DFT results

| crystal | system | method | remark | stable charge state q for any EF in the a-InGaZn4O7 gap [e] |
|---|---|---|---|---|
| interstitial F near the interface of amorphous HfO2 on amorphous InGaZn4O7 | 1.9 Å into the amorphous InGaZn4O7 from interface 1, bonded to 2 Zn at charge -1 | TASK | one site in one model; shallow levels aren't counted; includes a wider rearrangement of the stack; the defect moves or rebonds away from this site | -1 |